DFT results

[r²SCAN on HSE06 geometries] wurtzite AlN [P6_3mc], interstitial N paired with interstitial N, charge -1, spin 1/2, about C1 symmetry, nucleus: N with 1 N at 1.33 Å and 3 Al at 1.90 to 2.04 Å, part of the defect and with the most spin: e²Qq/h (¹⁴N) = -5.29 MHz, spin-up minus spin-down electron count in the atom's Voronoi cell = 0.462 electrons